hydroxylated anatase TiO2(001), with 4.7 terminal OH per nm², surface Ti atom (bonded to 6 O; 1.5 Å below the adsorbate-free surface's top heavy atom) beside reacted SiH2I2 (split into H2ISi (on O) and I (on Ti)), coverage 0.78 per nm²
functional: r²SCAN ΔSCF on r²SCAN+rVV10 geometries
remark: its lab check passed, but had no case like this; the real surface's full reconstruction is left out; other products may be lower; less sure, as electrons probably drifted into a level that the hole pulls down; less sure for a transition metal in a compound
Ti 2p3/2 CLS relative to the substrate component: -0.61 eV
core-hole screening contribution to the Ti 2p3/2 BE shift relative to the substrate signal: 0.12 eV